First-principles data

| compound | symmetry | system | functional | remark | result | experimental value |
|---|---|---|---|---|---|---|
| wurtzite cadmium sulphide(10-10) surface | - | 3.6-Å-thick slab | r²SCAN | - | electron affinity 3.57 eV | CdS (P63mc): electron affinity 4.5 eV (approximate value) |
| germanium telluride | - | film, in (100) orientation,, slab thickness of about 12 Å | LDA | - | ionization energy 4.39 eV | - |
| orthorhombic perovskite SZO(001) surface | Pnma | 11.7-Å-thick slab | RPBE | doubtful: it includes the strain energy of another functional's geometry | surface energy γ 0.97 J m-2 | - |
| CdI2-type hafnium disulfide | - | 2D form, 1 layer thick | PBE+D3(BJ) | - | ionization energy 6.35 eV | - |
| ilmenite-type lithium tantalate(11-20) surface | - | 7.9-Å-thick slab | PBE | - | nearest-neighbor distance averaged over all atoms 1.917 Å; vertical distance between the film's topmost and bottommost nuclei 8.537 Å; min. internuclear distance 1.807 Å | - |
| Ni4GeSi3 | Pm | neutral Si-on-Ge antisite, 32-atom cell | r2SCAN+rVV10 | - | near-Fermi-level density of states (DOS, window half-width ≈ 0.4 eV) 0.285 states/eV per atom | - |
| lanthanum hexaboride | Pm-3m | - | PBE | - | near-Fermi-level density of states (DOS, window half-width ≈ 0.4 eV) 0.119 states/eV per atom | - |
| 2H delafossite copper indium oxide | - | neutral Cu-on-In antisite defect, 32 atoms per supercell | r2SCANh+D4 | - | M_tot per cell 2 μ_B; maximum local spin moment 0.868 μ_B | - |
| HfTa2Ge2Si4 | - | film, in (001) orientation,, about 13 Å thick, orientation given in the ordered crystal's axes, with gallium in place of the outermost silicon | rSCAN | - | near-Fermi-level density of states (DOS, window half-width ≈ 0.2 eV) 0.401 states/eV per atom | - |
| 1T-platinum diselenide | - | +1.6% biaxial strain in the (0001) plane | GFN1-xTB (tight binding) | - | near-Fermi-level density of states (DOS, window half-width ≈ 0.4 eV) 0.418 states/eV per atom | - |
| alpha-aluminium fluoride | R-3c | - | PET-MAD-S 1.6 (machine-learned potential) | - | Hill-averaged shear modulus G_H 66.03 GPa; Young's modulus (Voigt–Reuss–Hill average) 130.7 GPa; C11 114.2 GPa; C12 -45.03 GPa; C13 34.13 GPa; C33 182.2 GPa | - |
| GaAlN2 | Pmn21 | - | HSE06@PBE | - | calculated direct gap E_g,dir 4.272 eV | - |
| RuIrZnSn(110) surface | P4mm | 6.6-Å-thick slab | PBE | - | near-Fermi-level density of states (DOS, window half-width ≈ 0.2 eV) 0.953 states/eV per atom | - |
| antifluorite lithium sulfide(111) surface | Fm-3m | 6.6-Å-thick slab | LDA | - | electron affinity 1.43 eV | - |
| Co2Sb | P4/nmm | - | LDA | - | near-Fermi-level density of states (DOS, window half-width ≈ 0.2 eV) 1.497 states/eV per atom; spin polarization around the Fermi energy -49.61 %; maximum local spin moment 0.713 μ_B | - |
| MgCu2 | R-3m | Au substitutional on Mg, biaxial ε_∥ = -1.5% on (111), doping level 1/8 | PBEsol | - | near-Fermi-level density of states (DOS, window half-width ≈ 0.4 eV) 0.357 states/eV per atom | - |
| zinc-blende Sn0.5Si0.5 | - | - | SevenNet-0 (machine-learned potential) | - | Γ-point frequency of the computational cell's topmost phonon branch 348.1 cm⁻¹; enthalpy of mixing ΔH_mix with respect to pure Fd-3m silicon and Fd-3m tin 165.3 meV atom⁻¹ | - |
| CdMg2ZnO4 | Amm2 | - | PBEsol | - | cell volume per atom 13.5 Å^3/atom | - |
| ScSbSe2Te | R3m | 2D form, 1 layer thick | HSE06 | doubtful | electron affinity 5.00 eV | - |
| ordered Ga0.75Al0.25N(010) surface | Cm | 4.7-Å-thick slab | HSE06@PBE | - | ionization energy 6.41 eV | - |
| beta-Ti3Au | Pm-3n | - | LAK | - | near-Fermi-level density of states (DOS, window half-width ≈ 0.4 eV) 0.976 states/eV per atom | - |
| Ti3CN2(001) surface | Immm | 9.0-Å-thick slab | r²SCAN | - | WF 2.91 eV | - |
| In5GaTe3Se3 | Cm | - | r2SCAN+D3(BJ) | - | calculated direct gap E_g,dir 0.764 eV | - |
| tin tungstate | I4_1md | - | PBEsol | - | near-Fermi-level density of states (DOS, window half-width ≈ 0.4 eV) 0.421 states/eV per atom; Γ-point frequency of the computational cell's topmost phonon branch 707.4 cm⁻¹ | - |